First-principles data

pentamagnesium digallide (C2/c, #15); MGGAC; DOS within ~0.4 eV of EF 0.274 states/eV per atom
Zr8Au(101) (I4/mmm, #139), 11.6 Å thick film; r2SCAN+SOC; surface energy γ 1.71 J/m2
Sr2NbO4 (I4/mmm, #139), neutral interstitial Ar atom, 35-atom host supercell, chemical potentials taken from the elemental phases; r2SCAN meta-GGA; formation energy E_f 2.68 eV
Rb2LiCoCl6(11-20) (P-3m1, #164), 6.8 Å thick film; HSE06 hybrid DFT; electron affinity (EA) 3.81 eV
Ti6N (P-31m, #162), C dopant on a N site, on 1 of 4 sublattice sites; N12; DOS within ~0.4 eV of EF 1.107 states/eV per atom
Pt5NiGe4(010) (Amm2, #38), 3.5 Å thick film; HSE06 hybrid DFT; ionisation energy 5.09 eV
ilmenite nickel titanate, Sr dopant on a Ti site, on 1 of 8 sublattice sites; DFT (PBEsol) (remark: not the ground state); net spin magnetisation per cell 14 μ_B; maximum site-projected spin moment 1.496 μ_B
Sr2MgPd3Ge4 (P-4m2, #115), neutral Mg-on-Ge antisite defect (site 1 of 3), 30 atoms/cell; DFT (PBEsol); DOS within ~0.4 eV of EF 0.471 states/eV per atom
indium(I) selenide(110) (C2/m, #12), 7.8 Å thick film; r2SCAN meta-GGA; DOS within ~0.2 eV of EF 0.227 states/eV per atom
K2CdAsH (P21/m, #11), neutral interstitial O atom, 30-atom host supercell, chemical potentials taken from the elemental phases; DFT (PBEsol) (remark: doubtful: it relaxed to a cell whose proportions differ from the given one's by over 8%); formation energy E_f -3.37 eV
Sn2GeSe6 (C2/m, #12), 2D sheet, 1 layer thick; r2SCAN+D3(BJ); mean nearest-neighbour (NN) spacing 2.629 Å; distance between the outermost atomic planes 3.206 Å; a-axis lattice constant 3.745 Å; b lattice parameter 19.48 Å
BaMg6Al2 (P4/mmm, #123), Sn dopant on a Mg site (12-fold site), on 1 of 48 sublattice sites; r2SCAN+SOC; DOS within ~0.4 eV of EF 0.400 states/eV per atom